With PBEsol (partly with r2SCAN force constants) + T-matrix and Boltzmann transport, we obtain for Se on O's site in wurtzite ZnO (P63mc) (neutral, 1e20 defects/cm³) (remark: the same calculation in r2SCAN missed its lab check; the longest shear waves are probably too slow) an average defect scattering rate of 0.5 THz phonons from mass contrast alone of 0.012 ns⁻¹ and an average defect scattering rate of 1 THz phonons from mass contrast alone of 0.19 ns⁻¹.

Calculations on As on N's site in wurtzite AlN (P63mc) (neutral, 1e20 defects/cm³) with PBEsol (partly with r2SCAN force constants) + T-matrix and Boltzmann transport (remark: the same calculation in r2SCAN missed its lab check) yield an average defect scattering rate of 2 THz phonons from mass contrast alone of 0.83 ns⁻¹, an average defect scattering rate of 3 THz phonons from mass contrast alone of 5.8 ns⁻¹, an average defect scattering rate of 4 THz phonons from mass contrast alone of 32 ns⁻¹, an average defect scattering rate of 6 THz phonons from mass contrast alone of 160 ns⁻¹, an average defect scattering rate of 8 THz phonons from mass contrast alone of 60 ns⁻¹ and an average defect scattering rate of 12 THz phonons from mass contrast alone of 96 ns⁻¹.

Calculations on substitutional Co in diamond cubic Si (#227) (uncharged, spin moment 1 μ_B per defect, 1e20 defects per cm³) with PBEsol (partly with r2SCAN force constants) + T-matrix and Boltzmann transport (remark: the same calculation in r2SCAN missed its lab check; leaves out scattering by the defect's spin or reorientation; rough, as its electronic state depends on the k-points) yield an average defect scattering rate of 1 THz phonons from mass contrast alone of 0.042 ns⁻¹, an average defect scattering rate of 1.5 THz phonons from mass contrast alone of 0.25 ns⁻¹, an average defect scattering rate of 2 THz phonons from mass contrast alone of 1.1 ns⁻¹, an average defect scattering rate of 3 THz phonons from mass contrast alone of 27 ns⁻¹, an average defect scattering rate of 4 THz phonons from mass contrast alone of 40 ns⁻¹ and an average defect scattering rate of 6 THz phonons from mass contrast alone of 24 ns⁻¹.

With PBEsol (partly with r2SCAN force constants) + T-matrix and Boltzmann transport, we obtain for a P substitutional on Ga in cubic GaAs (1 × 10²⁰ cm⁻³ defects in the +1 charge state, 1 unpaired electron each, excluding scattering by free carriers) (remark: the same calculation in r2SCAN missed its lab check on dopants that give free carriers; leaves out scattering by the defect's spin or reorientation; from a small supercell, whose images affect the defect strongly) an average defect scattering rate of 0.5 THz phonons from mass contrast alone of 0.0041 ns⁻¹, an average defect scattering rate of 1 THz phonons from mass contrast alone of 0.078 ns⁻¹, an average defect scattering rate of 1.5 THz phonons from mass contrast alone of 0.61 ns⁻¹, an average defect scattering rate of 2 THz phonons from mass contrast alone of 3.9 ns⁻¹, an average defect scattering rate of 3 THz phonons from mass contrast alone of 22 ns⁻¹ and an average defect scattering rate of 4 THz phonons from mass contrast alone of 3.2 ns⁻¹.

Calculations on Nb on C's site in C (Fd-3m) (charge +1, Nb relaxed off the site, no free-carrier scattering, 1e20 defects/cm³) with PBEsol (partly with r2SCAN force constants) + T-matrix and Boltzmann transport (remark: the same calculation in r2SCAN missed its lab check on dopants that give free carriers; from a small supercell, whose images affect the defect strongly) yield an average defect scattering rate of 4 THz phonons from mass contrast alone of 3.3 ns⁻¹, an average defect scattering rate of 6 THz phonons from mass contrast alone of 39 ns⁻¹, an average defect scattering rate of 8 THz phonons from mass contrast alone of 580 ns⁻¹, an average defect scattering rate of 12 THz phonons from mass contrast alone of 130 ns⁻¹, an average defect scattering rate of 16 THz phonons from mass contrast alone of 64 ns⁻¹ and an average defect scattering rate of 24 THz phonons from mass contrast alone of 79 ns⁻¹.

Calculations on Nb on Hf's site in monoclinic HfO2 (P21/c) (charge +1, no free-carrier scattering, 1e20 defects/cm³) with r2SCAN + T-matrix and Boltzmann transport (remark: this method missed its lab check on dopants that give free carriers; the host's anharmonic force constants fit less well than usual) yield an average defect scattering rate of 1.5 THz phonons from mass contrast alone of 0.26 ns⁻¹, an average defect scattering rate of 2 THz phonons from mass contrast alone of 0.88 ns⁻¹, an average defect scattering rate of 3 THz phonons from mass contrast alone of 6.1 ns⁻¹, an average defect scattering rate of 4 THz phonons from mass contrast alone of 24 ns⁻¹, an average defect scattering rate of 6 THz phonons from mass contrast alone of 38 ns⁻¹ and an average defect scattering rate of 8 THz phonons from mass contrast alone of 50 ns⁻¹.

Calculations on a P substitutional on In in zinc-blende InAs (charge state +2, free-carrier scattering neglected, defect concentration 1 × 10²⁰ cm⁻³) with HSE06 (partly with r2SCAN force constants) + T-matrix and Boltzmann transport (remark: the same calculation in r2SCAN missed its lab check on dopants that give free carriers) yield an average defect scattering rate of 0.5 THz phonons from mass contrast alone of 0.029 ns⁻¹, an average defect scattering rate of 1 THz phonons from mass contrast alone of 0.58 ns⁻¹, an average defect scattering rate of 1.5 THz phonons from mass contrast alone of 5.6 ns⁻¹ and an average defect scattering rate of 2 THz phonons from mass contrast alone of 36 ns⁻¹.

With r2SCAN + T-matrix and Boltzmann transport, we obtain for an Al substitutional on Ga in monoclinic Ga₂O₃ (tet. Ga position, uncharged, defect conc. 1E20 cm-3) (remark: this method missed its lab check) an average defect scattering rate of 1.5 THz phonons from mass contrast alone of 0.14 ns⁻¹, an average defect scattering rate of 2 THz phonons from mass contrast alone of 0.51 ns⁻¹, an average defect scattering rate of 3 THz phonons from mass contrast alone of 2.5 ns⁻¹, an average defect scattering rate of 4 THz phonons from mass contrast alone of 12 ns⁻¹ and an average defect scattering rate of 6 THz phonons from mass contrast alone of 33 ns⁻¹.

Calculations on a Mn substitutional on Ga in wurtzite GaN (#186) (defect conc. 1E20/cm³, zero charge, 4 unpaired e⁻) with HSE06 (partly with r2SCAN force constants) + T-matrix and Boltzmann transport (remark: the same calculation in r2SCAN missed its lab check; leaves out scattering by the defect's spin or reorientation; from a small supercell, whose images affect the defect strongly) yield an average defect scattering rate of 1 THz phonons from mass contrast alone of 0.0019 ns⁻¹, an average defect scattering rate of 1.5 THz phonons from mass contrast alone of 0.010 ns⁻¹, an average defect scattering rate of 2 THz phonons from mass contrast alone of 0.033 ns⁻¹, an average defect scattering rate of 3 THz phonons from mass contrast alone of 0.19 ns⁻¹, an average defect scattering rate of 4 THz phonons from mass contrast alone of 0.87 ns⁻¹ and an average defect scattering rate of 6 THz phonons from mass contrast alone of 6.8 ns⁻¹.

Calculations on Sn on Sb's site in AlSb (F-43m) (charge -1, no free-carrier scattering, 1e20 defects/cm³) with HSE06 (partly with r2SCAN force constants) + T-matrix and Boltzmann transport (remark: the same calculation in r2SCAN missed its lab check on dopants that give free carriers; the change in the bonds probably reaches beyond the atoms calculated) yield an average defect scattering rate of 0.5 THz phonons from mass contrast alone of 4e-05 ns⁻¹, an average defect scattering rate of 1 THz phonons from mass contrast alone of 0.00080 ns⁻¹, an average defect scattering rate of 1.5 THz phonons from mass contrast alone of 0.0078 ns⁻¹, an average defect scattering rate of 2 THz phonons from mass contrast alone of 0.048 ns⁻¹ and an average defect scattering rate of 3 THz phonons from mass contrast alone of 0.083 ns⁻¹.

With r2SCAN + T-matrix and Boltzmann transport, we obtain for a La substitutional on B in cubic BAs (neutral charge state, relaxed off-site La, defect density 1e20 cm^-3) (remark: this method missed its lab check; rough, as an atom is too loosely held to be harmonic; its structure depends on the supercell's size) an average defect scattering rate of 1.5 THz phonons from mass contrast alone of 0.89 ns⁻¹, an average defect scattering rate of 2 THz phonons from mass contrast alone of 3.9 ns⁻¹, an average defect scattering rate of 3 THz phonons from mass contrast alone of 71 ns⁻¹, an average defect scattering rate of 4 THz phonons from mass contrast alone of 130 ns⁻¹, an average defect scattering rate of 6 THz phonons from mass contrast alone of 38 ns⁻¹ and an average defect scattering rate of 8 THz phonons from mass contrast alone of 60 ns⁻¹.

Calculations on Fe on Al's site in alpha-Al2O3 (R-3c) (neutral, 5 unpaired electrons, 1e20 defects/cm³) with HSE06 (partly with r2SCAN force constants) + T-matrix and Boltzmann transport (remark: the same calculation in r2SCAN missed its lab check; leaves out scattering by the defect's spin or reorientation) yield an average defect scattering rate of 2 THz phonons from mass contrast alone of 0.093 ns⁻¹, an average defect scattering rate of 3 THz phonons from mass contrast alone of 0.58 ns⁻¹, an average defect scattering rate of 4 THz phonons from mass contrast alone of 2.5 ns⁻¹, an average defect scattering rate of 6 THz phonons from mass contrast alone of 43 ns⁻¹, an average defect scattering rate of 8 THz phonons from mass contrast alone of 71 ns⁻¹ and an average defect scattering rate of 12 THz phonons from mass contrast alone of 32 ns⁻¹.

Calculations on Au on In's site in ZnInGaO4 (R3m) (ordered model, charge +2, no free-carrier scattering, 1e20 defects/cm³) with PBEsol (partly with r2SCAN force constants) + T-matrix and Boltzmann transport (remark: the same calculation in r2SCAN missed its lab check on dopants that give free carriers; the change in the bonds probably reaches beyond the atoms calculated; the real, disordered material conducts heat much less well) yield an average defect scattering rate of 0.5 THz phonons from mass contrast alone of 0.0088 ns⁻¹, an average defect scattering rate of 1 THz phonons from mass contrast alone of 0.16 ns⁻¹, an average defect scattering rate of 1.5 THz phonons from mass contrast alone of 1.2 ns⁻¹, an average defect scattering rate of 2 THz phonons from mass contrast alone of 22 ns⁻¹, an average defect scattering rate of 3 THz phonons from mass contrast alone of 21 ns⁻¹ and an average defect scattering rate of 4 THz phonons from mass contrast alone of 24 ns⁻¹.

Calculations on an Er substitutional on Si in 4H-SiC (1×10²⁰ cm⁻³ defects of charge -1 on quasi-cubic Si sites of the 4H lattice, ignoring scattering by free carriers) with r2SCAN + T-matrix and Boltzmann transport (remark: this method missed its lab check on dopants that give free carriers) yield an average defect scattering rate of 2 THz phonons from mass contrast alone of 2.6 ns⁻¹, an average defect scattering rate of 3 THz phonons from mass contrast alone of 27 ns⁻¹, an average defect scattering rate of 4 THz phonons from mass contrast alone of 360 ns⁻¹, an average defect scattering rate of 6 THz phonons from mass contrast alone of 160 ns⁻¹, an average defect scattering rate of 8 THz phonons from mass contrast alone of 64 ns⁻¹ and an average defect scattering rate of 12 THz phonons from mass contrast alone of 66 ns⁻¹.

With HSE06 (partly with r2SCAN force constants) + T-matrix and Boltzmann transport, we obtain for a H substitutional on N in w-InN (charge state +2, free-carrier scattering neglected, defect concentration 1 × 10²⁰ cm⁻³) (remark: the same calculation in r2SCAN missed its lab check on dopants that give free carriers; rough, as an atom is too loosely held to be harmonic) an average defect scattering rate of 0.5 THz phonons from mass contrast alone of 0.00022 ns⁻¹, an average defect scattering rate of 1 THz phonons from mass contrast alone of 0.0034 ns⁻¹, an average defect scattering rate of 1.5 THz phonons from mass contrast alone of 0.016 ns⁻¹, an average defect scattering rate of 2 THz phonons from mass contrast alone of 0.050 ns⁻¹, an average defect scattering rate of 3 THz phonons from mass contrast alone of 0.38 ns⁻¹ and an average defect scattering rate of 4 THz phonons from mass contrast alone of 0.30 ns⁻¹.

With r2SCAN + T-matrix and Boltzmann transport, we obtain for a H substitutional on P in cubic InP (#216) (charge state +2, off-center H, free-carrier scattering neglected, defect concentration 1×10²⁰ cm⁻³) (remark: this method missed its lab check on dopants that give free carriers) an average defect scattering rate of 0.5 THz phonons from mass contrast alone of 0.0034 ns⁻¹, an average defect scattering rate of 1 THz phonons from mass contrast alone of 0.064 ns⁻¹, an average defect scattering rate of 1.5 THz phonons from mass contrast alone of 0.49 ns⁻¹, an average defect scattering rate of 2 THz phonons from mass contrast alone of 2.6 ns⁻¹ and an average defect scattering rate of 3 THz phonons from mass contrast alone of 2.6 ns⁻¹.

Calculations on a Ti substitutional on In in bixbyite In₂O₃ (#206) (C2 site of the In sublattice, net charge +1, 1x10^20 defects per cm^3, ignoring scattering by free electrons and holes) with PBEsol (partly with r2SCAN force constants) + T-matrix and Boltzmann transport (remark: the same calculation in r2SCAN missed its lab check on dopants that give free carriers) yield an average defect scattering rate of 0.5 THz phonons from mass contrast alone of 0.0057 ns⁻¹, an average defect scattering rate of 1 THz phonons from mass contrast alone of 0.087 ns⁻¹, an average defect scattering rate of 1.5 THz phonons from mass contrast alone of 0.43 ns⁻¹, an average defect scattering rate of 2 THz phonons from mass contrast alone of 1.3 ns⁻¹, an average defect scattering rate of 3 THz phonons from mass contrast alone of 6.8 ns⁻¹ and an average defect scattering rate of 4 THz phonons from mass contrast alone of 25 ns⁻¹.

With r2SCAN + T-matrix and Boltzmann transport, we obtain for a C substitutional on Ga in cubic GaP (charge state -1, off-center C, free-carrier scattering neglected, defect concentration 1×10²⁰ cm⁻³) (remark: this method missed its lab check on dopants that give free carriers) an average defect scattering rate of 0.5 THz phonons from mass contrast alone of 0.0061 ns⁻¹, an average defect scattering rate of 1 THz phonons from mass contrast alone of 0.10 ns⁻¹, an average defect scattering rate of 1.5 THz phonons from mass contrast alone of 0.54 ns⁻¹, an average defect scattering rate of 2 THz phonons from mass contrast alone of 1.9 ns⁻¹ and an average defect scattering rate of 3 THz phonons from mass contrast alone of 15 ns⁻¹.

With PBEsol (partly with r2SCAN force constants) + T-matrix and Boltzmann transport, we obtain for a C substitutional on Be in wurtzite BeO (#186) (charge state +2, free-carrier scattering neglected, defect concentration 1 × 10²⁰ cm⁻³) (remark: the same calculation in r2SCAN missed its lab check on dopants that give free carriers) an average defect scattering rate of 3 THz phonons from mass contrast alone of 0.0059 ns⁻¹, an average defect scattering rate of 4 THz phonons from mass contrast alone of 0.019 ns⁻¹, an average defect scattering rate of 6 THz phonons from mass contrast alone of 0.11 ns⁻¹, an average defect scattering rate of 8 THz phonons from mass contrast alone of 0.45 ns⁻¹, an average defect scattering rate of 12 THz phonons from mass contrast alone of 2.9 ns⁻¹ and an average defect scattering rate of 16 THz phonons from mass contrast alone of 2.9 ns⁻¹.

Calculations on a P substitutional on Mg in MgO (#225) (charge state +3, free-carrier scattering neglected, defect concentration 1 × 10²⁰ cm⁻³) with r2SCAN + T-matrix and Boltzmann transport (remark: this method missed its lab check on dopants that give free carriers) yield an average defect scattering rate of 2 THz phonons from mass contrast alone of 0.0070 ns⁻¹, an average defect scattering rate of 3 THz phonons from mass contrast alone of 0.040 ns⁻¹, an average defect scattering rate of 4 THz phonons from mass contrast alone of 0.15 ns⁻¹, an average defect scattering rate of 6 THz phonons from mass contrast alone of 1.4 ns⁻¹, an average defect scattering rate of 8 THz phonons from mass contrast alone of 15 ns⁻¹ and an average defect scattering rate of 12 THz phonons from mass contrast alone of 4.8 ns⁻¹.

With r2SCAN + T-matrix and Boltzmann transport, we obtain for a Be substitutional on Zn in zinc-blende ZnSe (#216) (N_defect = 1E+20 cm-3, zero defect charge) (remark: this method missed its lab check; a lower structure may have been missed; this charge state may not be the stable one) an average defect scattering rate of 0.5 THz phonons from mass contrast alone of 0.013 ns⁻¹, an average defect scattering rate of 1 THz phonons from mass contrast alone of 0.24 ns⁻¹, an average defect scattering rate of 1.5 THz phonons from mass contrast alone of 1.7 ns⁻¹, an average defect scattering rate of 2 THz phonons from mass contrast alone of 9.1 ns⁻¹ and an average defect scattering rate of 3 THz phonons from mass contrast alone of 48 ns⁻¹.

With PBEsol (partly with r2SCAN force constants) + T-matrix and Boltzmann transport, we obtain for a Ta substitutional on B in BN (#216) (charge state +2, free-carrier scattering neglected, defect concentration 1 × 10²⁰ cm⁻³) (remark: the same calculation in r2SCAN missed its lab check on dopants that give free carriers; from a small supercell, whose images affect the defect strongly) an average defect scattering rate of 3 THz phonons from mass contrast alone of 9.6 ns⁻¹, an average defect scattering rate of 4 THz phonons from mass contrast alone of 85 ns⁻¹, an average defect scattering rate of 6 THz phonons from mass contrast alone of 520 ns⁻¹, an average defect scattering rate of 8 THz phonons from mass contrast alone of 110 ns⁻¹, an average defect scattering rate of 12 THz phonons from mass contrast alone of 54 ns⁻¹ and an average defect scattering rate of 16 THz phonons from mass contrast alone of 58 ns⁻¹.

With r2SCAN + T-matrix and Boltzmann transport, we obtain for P on Ge's site in diamond-cubic Ge (Fd-3m) (charge +1, no free-carrier scattering, 1e20 defects/cm³) (remark: this method missed its lab check on dopants that give free carriers) an average defect scattering rate of 0.5 THz phonons from mass contrast alone of 0.0035 ns⁻¹, an average defect scattering rate of 1 THz phonons from mass contrast alone of 0.059 ns⁻¹, an average defect scattering rate of 1.5 THz phonons from mass contrast alone of 0.36 ns⁻¹, an average defect scattering rate of 2 THz phonons from mass contrast alone of 2.3 ns⁻¹, an average defect scattering rate of 3 THz phonons from mass contrast alone of 13 ns⁻¹ and an average defect scattering rate of 4 THz phonons from mass contrast alone of 14 ns⁻¹.

With PBEsol (partly with r2SCAN force constants) + T-matrix and Boltzmann transport, we obtain for a Ge substitutional on Si in β-Si₃N₄ (N_defect = 1E+20 cm-3, zero defect charge) (remark: the same calculation in r2SCAN missed its lab check; this method makes the pure crystal's conductivity far too high) an average defect scattering rate of 2 THz phonons from mass contrast alone of 0.46 ns⁻¹, an average defect scattering rate of 3 THz phonons from mass contrast alone of 3.4 ns⁻¹, an average defect scattering rate of 4 THz phonons from mass contrast alone of 10 ns⁻¹, an average defect scattering rate of 6 THz phonons from mass contrast alone of 87 ns⁻¹, an average defect scattering rate of 8 THz phonons from mass contrast alone of 63 ns⁻¹ and an average defect scattering rate of 12 THz phonons from mass contrast alone of 48 ns⁻¹.